{"formula": "CrPt3", "sg": "P63/mmc, No. 194", "xc": "MACE-MPA-0 (machine-learned potential)", "C44 [GPa]": 48.72, "VRH Poisson's ratio": 0.342, "isotropic aggregate VP [km/s]": 4.329, "polycrystalline shear wave velocity [km/s]": 2.120, "θD from the mean sound velocity [K]": 288.0}
{"formula": "MnFe3PtCo", "sg": "Pmm2, No. 25", "xc": "PBEsol", "remark": "doubtful", "mean atomic volume [A^3/atom]": 11.6}
{"formula": "HfSiO4", "sg": "I41/amd", "xc": "r2SCAN", "calculated energy band gap [eV]": 6.02, "experimental value": "HfSiO4 (amorphous): band gap = 6.0 eV"}
{"formula": "Y3Fe2B2N3", "sg": "I4/mmm, No. 139", "case": "AFM, alternating (101) planes", "xc": "MS1", "magnetic moment per atom [Bohr magnetons per atom]": 0.00}
{"formula": "YbNiIn2", "sg": "Cmcm", "case": "-2% uniaxial strain along [010]", "xc": "MACE-MPA-0 (machine-learned potential)", "E(ε) − E(0) [meV per atom]": 1.261, "applied uniaxial stress (σ > 0 for tension) [GPa]": -0.919}
{"formula": "SrC2", "sg": "P-1", "case": "started as P-1 (form 2)", "xc": "r2SCAN", "remark": "doubtful: it includes the strain energy of another functional's geometry", "ΔE relative to P-1 (form 1) [meV per atom]": 0.020}
{"formula": "Cd4GeSTe4", "sg": "I4mm, No. 107", "xc": "r2SCAN", "mean atomic volume [A^3/atom]": 27.9}
{"formula": "LiNCO", "sg": "Cmcm, No. 63", "xc": "r2SCAN+D3(BJ)", "density ρ [g/cc]": 2.021, "mean nearest-neighbour distance [Å]": 1.408, "length of lattice vector a [Å]": 3.151, "unit-cell edge length b [Å]": 9.716, "cell parameter along the c axis [Å]": 5.256, "average Li-site bond length (2 nearest neighbors) [Å]": 2.047}
{"formula": "HfZrPtS6", "sg": "Cm, No. 8", "xc": "r2SCAN+rVV10", "E_f [eV atom⁻¹]": -1.37}
{"formula": "MgMnBr6", "sg": "P312", "xc": "WC", "mean atomic volume [A^3/atom]": 24.9}
{"formula": "Fe3Pb2", "sg": "R-3m", "case": "on the lattice of Fe3Sn2", "xc": "PBEsol", "calculated energy band gap [eV]": 0.00}
{"formula": "ordered In0.25Al0.75P", "sg": "Amm2, No. 38", "case": "+2% isotropic strain within the (100) plane", "xc": "GFN1-xTB (tight binding)", "E(ε) − E(0) [meV per atom]": 7.191, "average in-plane normal stress (+ tensile, − compressive) [GPa]": 2.506}
{"formula": "Mg2AlVO6", "sg": "R3, No. 146", "xc": "r2SCAN", "calculated energy band gap [eV]": 2.34}
{"formula": "Cd3Sn2Se2Te3", "sg": "C2/m", "xc": "LDA", "mean atomic volume [A^3/atom]": 26.3}
{"formula": "W2CrMo", "sg": "P4/mmm, No. 123", "xc": "MACE-MPA-0 (machine-learned potential)", "bulk elastic modulus [GPa]": 352}
{"formula": "Au2InAsSe4", "sg": "I-4", "case": "on the lattice of Au2GaAsSe4", "xc": "mBJ", "hole conductivity effective mass (directional harmonic mean) [m0]": 3.107}